Simulation summary

RPBE run on substitutionally S-doped Σ9 (221)[11̄0] symmetric tilt boundary in fcc Cu, one sulfur atom for every 0.39 nm² of grain boundary, elongated normal to it at 0 K with transverse dimensions constrained, 80-site bicrystal of least width 5.1 Å, boundaries separated by 12 Å, strain based on the clean bicrystal's length, positive values tensile (remark: not fully relaxed; a rearranged structure's, as it has already given way in part) finished: stress along the loading direction at 11.25% strain = 6.2 GPa, stress along the loading direction at 17.25% strain = 6.7 GPa, stress along the loading direction at 21% strain = 6.8 GPa, stress along the loading direction at 24% strain = 5.3 GPa